Simulation summary

rev-vdW-DF2 gives the reaction Ru(dmpd)2* + O* → Ru(CH3C(CH)CHC(CH2)CH3)(dmpd)* + OH* on Ru(10-15) precovered with 5.9 O per nm² (1.69 nm² cell, dmpd: 2,4-dimethylpentadienyl) (remark: this method missed its lab check on clean surfaces' barriers; the layer rearranges into a higher form than its reference, and a lower one may exist; the search may have missed a lower arrangement of the layer; it binds differently on the clean surface; the clean surface's cell may differ in width) a difference in gas-referenced transition-state energy between the covered and clean surfaces (covered − clean) of 2.79 eV.
RPBE on r2SCAN geometries gives a lattice N atom given an initial recoil energy in boron nitride (BN) (space group F-43m) (32.6 eV transferred to an atom coordinated to 4 B, single event, 184 atoms per cell, 0 K, initial momentum along [0.75 0.4 1], 54° off the direction to a bonded atom, N lying 2.4 Å downrange at a lateral offset of 0.9 Å) (remark: not checked against measurements) a stored energy of the relaxed damage of 14.39 eV.
LAK on r2SCAN geometries predicts that a Ga atom (bonded to 5 O at 1.89 to 1.97 Å) in amorphous In-Ga-Zn-O (In:Ga:Zn = 1:2:1) (no defects, quench #7) (remark: such values missed their lab check; a learned potential made the glass) has a ⁷¹Ga quadrupole coupling constant (C_Q) of -9.8 MHz.
r2SCAN+rVV10//rev-vdW-DF2 gives TaF adsorbed on the Al-terminated Al3Ta(110) surface pre-covered by 8.6 F nm⁻² (slab cell with a surface area of 1.4 nm²) (remark: the same calculation in rev-vdW-DF2 missed its lab check on clean surfaces; the surface itself rearranges; the layer rearranges into a higher form than its reference, and a lower one may exist) a formation energy with Ta(s), HF(g) and H2(g) as reference states of 0.36 eV and an adsorption energy penalty vs. the clean surface (positive = weaker binding) of 0.59 eV.
HSE06 on r2SCAN geometries gives an O atom (bonded to 3 In and 1 Ga; 2.93 Å from the defect) at interstitial H (charge -1; as a hydroxyl; nearest metals In at 2.5 Å, In at 2.6 Å, In at 2.7 Å, Ga at 2.8 Å and Ga at 3.1 Å) in a-InGaO (In:Ga = 2:1) (remark: such values missed their lab check; a learned potential made the glass; metals trap two of the electrons, and in HSE06 such forms are almost never as stable as charge +1; includes a lasting rearrangement of the glass) a NQCC C_Q for ¹⁷O of 2.68 MHz.
r2SCAN molecular dynamics predicts that the recoil ejection of Cl from the surface of Si(100)(2×1) with H–Si–Si–H dimers after taking up 5.1 × 10¹⁴ HCl/cm² (kick along the outward normal to the Cl atom, which has 1 Cl-Si bond to the surface and is outermost, 1.18 nm² cell at 0 K, one trajectory after a recoil of 4.585 eV, the departing fragment being the kicked atoms with any ligands that hung on them, less any that have broken away) has a surface-ward force on the departing fragment at 297.62 fs of 1.56 eV/Å and a surface-ward force on the departing fragment at 471.42 fs of -0.19 eV/Å.
r²SCAN predicts that Si on Hf's site next to Ta on Hf's site in HfZrO4 (space group Pc) (polar orthorhombic phase, Hf and Zr in alternate (001) planes, charge +1, C1 symmetry, local vibrational mode: the 3rd highest of 3) (remark: its lab check passed, but had no case like this; may lie within the host's longitudinal optical band) has a Δω_harm (²⁸Si→³⁰Si at defect Si) of -9.9 cm^-1 and a ¹⁶O → ¹⁸O isotope shift of the harmonic frequency for an O atom 1.68 Å from the defect Si atom of -9.5 cm^-1.
GGA-PBEsol gives the perovskite modification of LaLuO3 (coherent (110) layer, biaxial misfit strain u_m = -2%, Pnma phase, pseudo-cubic axes ordered a ≤ b) (remark: not checked against measurements) a unit-cell dimension a of 4.151 Å, a b of 4.151 Å, a c-axis length of 4.055 Å, a V_f.u. of 69.78 Å3, a mean octahedron–anion–octahedron bond angle of 142.2 ° and a largest cell-angle deviation Δθ_max from 90° of 2.6 °.
GGA-PBEsol predicts that B interstitial migration in disilicon dinitride oxide (Si2N2O) (space group Cmc2_1) (path: the lowest for long-range travel along one line, charge +3) (remark: a rival form or path lies close; not checked against measurements) has a minimum eigenvalue of ΔP_ij = P_ij(saddle) − ⟨P_ij(ground state)⟩, averaged over orientations, P being the elastic dipole tensor (positive for expansion) of -11.4 eV, a middle principal value of the elastic dipole difference between the transition state and the orientational average of the ground state, positive for expansion of -4.9 eV and a ΔP_max, largest principal elastic dipole of the transition state after subtracting the orientation-averaged ground-state dipole (positive for dilatation of the crystal) of 12.6 eV.
optB88-vdW//rev-vdW-DF2 predicts that the reaction Ni(CH2CHCH2)(Cp)* → Ni(cyclo[CCHCHCHCH])(CH2CHCH2)* + H* on Ni/Si-terminated NiSi(111) precovered with 1.7 CH2CHCH2 per nm² (slab cell with a surface area of 1.16 nm²) (remark: the same calculation in rev-vdW-DF2 missed its lab check on clean surfaces' barriers; the barrier may be far too high, as the path may not begin at the reactant's lowest pose) has an activation barrier relative to the adsorbed reactant of 1.05 eV and a TS energy vs. gas-phase reactant of -0.96 eV.
r2SCAN+rVV10 predicts that Sn_3 adsorbed on the (2×1) O/Mo(110) surface with 0.50 ML O in triply coordinated sites (prior to any reaction with the substrate) (remark: this method missed its lab check) has a total energy difference, heaped or upright configuration minus flat-lying configuration of 0.84 eV.
r2SCAN-D4//ωB97X-D3(BJ) predicts that the gas-phase oxidative addition of PH3 to RhCl(PF3) to form RhH(PH2)Cl(PF3) (remark: the same calculation in ωB97M-V missed its lab check on activation energies) has an activation enthalpy ΔH‡ at 298 K for the triplet pathway from isolated reactants of -75.4 kJ/mol.
r²SCAN predicts that Zn interstitial migration in dititanium nitride (Ti2N) (space group P4_2/mnm) has a m_Zn at the TS of 0 μB, a relaxation volume at the saddle point of 12.0 Å3, a closest Zn-Ti contact in the saddle-point configuration of 2.23 Å and a closest Zn-N contact in the saddle-point configuration of 2.51 Å.
r2SCAN ΔSCF on r2SCAN+rVV10 geometries predicts that a C atom (in C2H5S; bonded to 2 H, C and S) of reacted EtSH (split into C2H5S (on Y) and H (on O)) on hydroxylated bixbyite Y2O3(111), with 3.1 bridging OH per nm² (coverage 0.52 per nm²) (remark: its lab check passed, but had no case like this; other products may be lower) has an E_B(C 1s) (adsorbate-free surface E_vac = 0, calibrated to one experimental line) of 289.30 eV.
LDA predicts that AbC CaB-stacked PtSSe on HfS2, with PtSSe ordered Se-Pt-S from the bottom (registry given bottom first, anions in caps, strained to a shared lattice constant a) (remark: not checked against measurements) has a relative energy with respect to AbC AbC stacking of 80.70 meV per unit cell, an interlayer separation measured between the facing planes of atoms of 3.527 Å and a potential step (top vacuum minus bottom vacuum) of -518.7 mV.
r2SCAN+rVV10 predicts that one He atom in amorphous La2Si2O7 (at one cell's bottleneck, in a ring of 4 La and 4 O atoms, centred 1.65 Å from the nearest atom of the undisturbed glass, closest contact He to O 2.08 Å) (remark: not checked against measurements; a learned potential made the glass; bonds of the glass change) has a permeation barrier (highest point on the lowest-barrier path through the glass, relative to the free gas) of 0.91 eV, a diffusion energy barrier ΔE_diff (top of the easiest pathway through the glass, with the lowest-energy site as zero) of 0.80 eV and a change in the permeation barrier due to zero-point motion of 0.06 eV.
r2SCAN-D4//ωB97X-D3(BJ) predicts that an intermediate of the gas-phase reaction Hf(CH3O)3Cp + SiH(OSiH3)3 → HfH(CH3O)2Cp + Si(OCH3)(OSiH3)3 (singlet, with both the old and the new bonds; second reactant: a molecular model of a hydride; surface modeled: silica) (remark: not checked against measurements) has a relative enthalpy ΔH at 298 K (isolated reactants taken as zero) of -15.9 kJ/mol.
harmonic transition-state theory on r2SCAN+rVV10//rev-vdW-DF2 gives the surface step Rh(CH2CHCH2)3* + H* → Rh(CH2CHCH2)2* + CH3CHCH2* on the (100) face of rhodium (remark: the same calculation in rev-vdW-DF2 missed its lab check on barriers; a bond is so stretched that an adsorbate may be little more than its pieces; the saddle is only one stage's, and another may be higher; the barrier may be far too high, as the path may not begin at the reactant's lowest pose; the path may not begin at the reactant's pose; DFT didn't follow the whole path; the saddle is mainly another motion than the bond's breaking) a 200 °C forward rate constant per site at unit coverages, log10(k/s⁻¹) of 0.1, a 300 °C forward rate constant per site at unit coverages, log10(k/s⁻¹) of 2.3 and a 400 °C forward rate constant per site at unit coverages, log10(k/s⁻¹) of 3.9.
HSE06 on r2SCAN geometries gives Al_Si at the C core of the 90° Shockley partial dislocation in silicon carbide (SiC) (space group F-43m) (Burgers vector 1/6⟨112⟩, line along ⟨110⟩, glide plane (111), core structure: glide set, with the double-period reconstruction, one defect per 12.3 Å of line) (remark: the same calculation in r2SCAN missed its lab check in Si) a dislocation binding energy for a Fermi level 0.55 eV above the valence band maximum, positive if attractive of 0.51 eV and a dislocation binding energy for a Fermi level 2.23 eV above the valence band maximum, positive if attractive of 0.51 eV.
PBE0-D4//rev-vdW-DF2 gives the sublimation In2(C5H10N)2(Me)4(s) → In2(C5H10N)2(Me)4(g) (C5H10N has SMILES [NH-]C1CCCC1) (molecular crystal, space group P21, hypothetical packing copied from the Al analogue) (remark: the same calculation in rev-vdW-DF2 missed its lab check on differences between like compounds; the real compound may be bridged, and far less volatile) an E_sub (no ZPE or thermal corrections) of 114.7 kJ/mol, an enthalpy of sublimation at 298 K of 109.6 kJ/mol and a dispersion component (D4) of the static energy of sublimation of 131.9 kJ/mol.
HSE gives a pair made of Sc replacing Mg and F replacing O in B1 magnesium oxide (charge 0, spin 1, about Cs symmetry, nucleus: O with 6 Mg at 2.06 to 2.14 Å, 3.62 Å from the atom with the most spin) (remark: the ground state is unsure) a site-projected net spin of p character (PAW sphere) of 0.026 electrons.
DD-PBE0 on HSE06 geometries gives a pair made of Zn replacing Al and Ti replacing Al in 2H-aluminum nitride (charge -1, spin 1/2, about Cs symmetry, nucleus: Al with 4 N at 1.86 to 1.89 Å, 3.01 Å from the atom with the most spin, mean of 2 alike) a ²⁷Al C_Q of -3.33 MHz and an atomic spin population (Voronoi partitioning) of 0.004 electrons.
HSE gives a V_N–H pair near the Al2O3/GaN(0001) heterointerface (depth 1.5 Å in the GaN, Ga-polar (0001) face against Al2O3, interface 1) (remark: one site in one model; the passivant doesn't stay bonded at the defect; its depth differs with its charge; this method missed its lab check) an a_iso (69Ga, atom with the most spin, q = +3) of 940.9 MHz.
r²SCAN gives an O atom (bonded to 1 In, 1 Ga and 2 Zn; 2.89 Å from the defect) at interstitial H (charge -1; as a hydroxyl; nearest metals Zn at 2.3 Å, Zn at 2.3 Å, Zn at 2.6 Å, Zn at 2.7 Å and In at 2.8 Å) in amorphous In-Ga-Zn-O (In:Ga:Zn = 1:3:6) (remark: not checked against measurements; a learned potential made the glass; metals trap two of the electrons, and in HSE06 such forms are almost never as stable as charge +1; without the cell's charged background, about 0.2 eV higher per unit of positive charge; with the core hole its sign may differ) an initial-state O 1s binding energy relative to the average for oxygen in the defect-free film of -0.18 eV and an initial-state ΔBE(O 1s) vs. the same atom without the defect of -0.16 eV.
PBEsol ΔSCF on r2SCAN+rVV10 geometries predicts that a Cl atom (bonded to Hf, and to 2 La of the surface) of intact adsorbed HfCl4 on hexagonal La2O3 with a bare (0001) surface (adsorbed at an areal density of 0.83/nm²) (remark: not checked against measurements; a little less sure, as it converged slowly) has a Cl 2p3/2 XPS chemical shift referenced to the Cl atom bonded to Hf in the free HfCl4 molecule of -2.77 eV.
PBEsol ΔSCF on r2SCAN geometries gives a pair made of Cl replacing Te and As replacing Te in zincblende cadmium telluride (charge 0, atom: As with 4 Cd at 2.54 to 2.60 Å, part of the defect) (remark: such values missed their lab check) an As 3d BE shift referenced to the arsenic-on-tellurium defect with charge -1 of 0.34 eV.
r2SCAN+rVV10//rev-vdW-DF2 predicts that Si2H6/Si-covered δ-Ni2Si(100) (b < a < c, Ni-terminated, 13.4 Si/nm²) (slab cell with a surface area of 1.05 nm²) (remark: the same calculation in rev-vdW-DF2 missed its lab check on clean surfaces; it may split as it lands; it binds differently on the clean surface) has an adsorption energy penalty vs. the clean surface (positive = weaker binding) of 3.01 eV.
r²SCAN predicts that an O atom (bonded to 3 Ga; 3.17 Å from the defect) at an O vacancy (charge +2; the missing O was bonded to 2 Ga and 1 Zn; nearest metals Ga at 2.0 Å, Ga at 2.4 Å, Zn at 2.9 Å, Ga at 3.0 Å and Zn at 3.7 Å) in a-GaZnO (Ga:Zn = 2:1) (remark: not checked against measurements; a learned potential made the glass; includes a lasting rearrangement of the glass; without the cell's charged background, about 0.2 eV higher per unit of positive charge; with the core hole its sign may differ) has an initial-state O 1s binding energy relative to the average for oxygen in the defect-free film of 0.37 eV and an initial-state ΔBE(O 1s) vs. the same atom without the defect of -0.17 eV.
r²SCAN gives the recoil ejection of GeCl from the surface of initially bare Ge(100), with buckled dimers (p(2×2)), then modified (added Cl: 6.3 per nm²) (kick along the outward normal to the group GeCl as a whole, which has 3 Ge-Ge bonds to the surface and whose Ge lies 2.03 Å below the highest atom, 1.28 nm² cell at 0 K) (remark: on a coarse k-mesh that may miss the band edges) a theoretical pre-recoil slab bandgap of 1.34 eV.
r2SCAN-D4/SMD//B3LYP-D4 predicts that the HF + SiF3(SiH2OH) reaction yielding SiF4 + SiH3(OH) in water (undissociated species, c = 1 mol/L, pure H2O as implicit solvent only) (remark: checked against only a few measurements; the continuum hydrates HF too weakly) has a G(products) − G(reactants) at 25 °C of -142.5 kJ/mol.
PBEsol on r2SCAN geometries gives an extra P atom in amorphous W36Si14N50 (relaxed from the largest voids, mean over sites) (remark: not checked against measurements; a learned potential made the glass; the glass settled further at some sites) a solution energy relative to bulk P of -0.07 eV.
rev-vdW-DF2//r2SCAN+rVV10 predicts that the reaction F(g) → F(surface) on initially unpassivated cubic TaN(100) with fluorine adsorbed to an areal density of 15.6 atoms/nm² (0.77 nm² slab cell) (remark: not checked against measurements; a rebuilt layer, which a real surface needn't reach; r2SCAN+rVV10's magnetism here may be an artefact; the slab may be too thin; the starting surface has a lower form) has a mean energy change of the reaction on going from zero to this coverage of -5.51 eV.